Simulation summary

[DFT-r2SCAN] InSb (indium(III) antimonide): mass density = 5.58 g/cm³, energy relative to competing phases = -233 meV/atom, crystal binding energy relative to isolated atoms = 2.72 eV/atom; vs lab value: density = 5.78 g/cm³ (cubic), cohesive energy = 538 kJ/mol, or 2.79 eV per atom (zincblende, heat of atomization at 298 K, from thermochemical data)
[DFT-r2SCAN] orthorhombic BiAu5Pd6 in Immm: mass density = 15.11 g/cm³, energy relative to competing phases = 0 meV/atom, crystal binding energy relative to isolated atoms = 3.82 eV/atom, density of states at the Fermi energy = 0.30 per eV per atom
[DFT-r2SCAN] cubic Ga2V3N in P4132, (2 1 1) slab: surface formation energy = 1.99 J/m2
[r2SCAN+rVV10] ZnAlSbTe in R3m, (11-20) surface: ionization energy = 5.23 eV
[r2SCAN+rVV10] RbGaGeAs4 in Pnma: modulus of rigidity = 21 GPa, Young's modulus = 52 GPa
[DFT-r2SCAN] monoclinic Mo2Mg4O9 in C2/c: modulus of rigidity = 72 GPa, Young's modulus = 187 GPa
[DFT-HSE06] orthorhombic Cu6BaGe2S8 in Pbcm: volume per atom = 19.2 Å³ per atom
[DFT-r2SCAN] orthorhombic Zn4NiZr in Pmma: mass density = 7.68 g/cm³, energy relative to competing phases = 25 meV/atom, crystal binding energy relative to isolated atoms = 2.99 eV/atom, density of states at the Fermi energy = 0.47 per eV per atom
[DD-r2SCANH with spin-orbit coupling] Ruddlesden–Popper Zr2Ba3O7: computed band gap Eg = 5.68 eV
[DFT-r2SCAN] orthorhombic In4Te3 (tetraindium tritelluride) in Pnnm: magnetic moment per atom = 0.00 μB per atom
[an optimally tuned hybrid (PBE-based, with a spin-orbit correction)] orthorhombic PaSbO5 in Pmma: computed energy difference ΔEg between the smallest direct and fundamental band gaps using the optimally tuned (OT) hybrid = 0.50 eV
[r2SCAN+rVV10] rutile HfO2 in P42/mnm: mass density = 9.34 g/cm³, energy relative to competing phases = 54 meV/atom, crystal binding energy relative to isolated atoms = 7.94 eV/atom; vs lab value: HfO2 (phase not stated): density = 10.108 g/cm³ (X-ray diffraction), cohesive energy = 7.815 eV per atom (heats of formation)
[r2SCAN+rVV10] monoclinic GaSiO3 in P21: DOS effective mass of electrons mde = 3.64 mₑ, density of states effective mass of holes mdh = 4.13 mₑ, minimum energy separation to the next conduction band for states near the CBM = 0.26 eV, electron effective mass in the lightest direction = 1.30 mₑ, m*e along the heaviest axis = 7.01 mₑ, splitting between the spin-up and spin-down conduction band minima = 0.00 eV
[r2SCAN+rVV10, without spin-orbit coupling, at 300 K] tetragonal AlGaRaSe4 in P4/nbm: DOS effective mass of electrons mde = 0.35 mₑ, density of states effective mass of holes mdh = 2.25 mₑ
[DFT-HSE06] monoclinic Al2Ge2O7 in C2/c: ΔHf = -2.36 eV/atom
[r2SCAN+rVV10] tetragonal Y2La2O in P4/mmm: volume per atom = 26.5 Å³ per atom
[DFT-r2SCAN] orthorhombic AgBa in Pnma, v_Ba^0, Ba-rich: E_form = 1.71 eV
[r2SCAN+rVV10] trigonal ordered Mg0.8Cd0.2Te in P3m1, v_Te^0, Te-rich: E_form = 3.02 eV
[DFT-HSE06] hexagonal GaZn2O2N in P63mc: magnetic moment per atom = 0.00 μB per atom
[BEEF-vdW, on RPBE's structures] tetragonal ScCaSb in I4/mmm, (0 0 1) slab: O adsorption energy (BEEF-vdW) = -1.23 eV
[DFT-r2SCAN] tetragonal SnTiSc in P4/nmm (remark: the magnetic order is undecided): maximum on-site magnetic moment = 0.81 Bohr magnetons, magnetisation μ0M = 0.00 T, abs(P(EF)) = 0.00 %, energy advantage of parallel spin alignment over the best alternative arrangement = -5 meV per magnetic atom
[DFT-r2SCAN] tetragonal Ru4W11 in P42/mnm: average vacancy-set energy = 2.58 eV
[DFT-r2SCAN] orthorhombic Cu2BaTe2 in Pnma: magnetic moment per atom = 0.00 μB per atom
[r2SCAN+rVV10] tetragonal ScLa2Si2 in P4/mbm, (1 1 1) slab: work function = 3.52 eV